We ran r2SCAN on Fe3ZrGe2 [Pnma] (remark: the magnetic order is undecided) and found that its net spin moment is 0.00 Bohr magnetons per atom. We ran r2SCAN on interstitial H in ZrTi5N4 [C2/m] and found that its binding energy Eb of one inserted H atom is 0.70 eV, its partial atomic volume of a single added H atom is -0.1 Å^3 and its change in total magnetic moment of the cell on adding one H atom is 0.00 μB. When InAc2Te [Cmcm] is calculated with r2SCAN, the atomic volume is 37.4 Å³ per atom. We ran r2SCAN on Be7CuAg16Ge8S32 [I-4] (remark: the magnetic order is undecided) and found that its largest atomic magnetic moment is 0.26 μB, its Js is 0.00 T and its ferromagnetic stabilization energy relative to the lowest competing magnetic order is -4 meV per magnetic atom. We ran r2SCAN on interstitial Fe in Ca2ScO3 [Immm] and found that its partial atomic volume of a single added Fe atom is 24.0 Å^3 and its change in total magnetic moment of the cell on adding one Fe atom is 0.00 μB. When the (301) facet of AuCu8 [I4/mmm] is calculated with RPBE, the RPBE adsorption energy of H is -0.15 eV, the RPBE-calculated adsorption energy E_ads for OH is 0.21 eV and the H adsorption energy minus OH adsorption energy (RPBE) is -0.36 eV. When Al35MoAs18P18 [Pm] is calculated with r2SCANh (remark: the magnetic order is undecided), the net spin moment is 0.04 Bohr magnetons per atom. We ran r2SCAN on MoTiN2 [Pmmn] and found that its elongation of the Wulff shape is 1.26, its particle flatness (Wulff model) is 1.04, its mean surface energy of the equilibrium morphology is 2.31 J m⁻², its ΔEf (5 nm particle) is -1.014 eV per atom and its equilibrium crystal shape (ECS) sphericity Ψ is 0.932.